GW (G₀W₀@r2SCAN) gives In2Te2S (I41md) a computed energy band gap of 2.30 eV.